First-principles data

A complex of a titanium atom occupying a silicon lattice site and a scandium atom occupying a silicon lattice site in 4H-silicon carbide (4H polytype, charge 0, spin 1/2, on the quasi-cubic site of Si and the quasi-cubic site of Si, about C1 symmetry, nucleus: Ti with 4 C at 1.93 to 2.02 Å, part of the defect, 5.13 Å from the atom with the most spin) was studied in r2SCAN on HSE06 geometries, where its Voronoi spin population of the atom equals -0.003 electrons.
A complex of the copper interstitial and a calcium atom occupying a hafnium lattice site in m-hafnium oxide (charge 0, spin 1/2, about C1 symmetry, nucleus: Cu with 4 O at 1.90 to 1.94 Å, 1 Ca at 2.52 Å and 1 Hf at 2.58 Å, part of the defect and with the most spin) was studied in HSE06, where its Voronoi spin population of the atom equals 0.653 electrons, its p-orbital spin population in the atom's PAW sphere equals -0.005 electrons and its d-projected spin magnetization within the atom's PAW sphere equals 0.672 electrons.